[HSE06 ΔSCF] SiO2 on Si(110), Si atom (bonded to 1 O at 1.66 Å and 3 Si at 2.32 to 2.35 Å; 4.3 Å from the defect's centre; 1.1 Å into the Si from the interface) at interstitial H (charge -1; 2.6 Å into the Si from the interface) in a stack (remark: atoms' shifts narrowly missed their lab check; one small model of the interface; the frozen core made Si's shifts 12% too large in test molecules): Si 2p binding energy shift with respect to the average in the interior of defect-free silicon = 0.20 eV